{"formula": "Sc3InN4", "sg": "C2/m", "xc": "DFT (PBEsol)", "calculated electronic band gap [eV]": 0.91}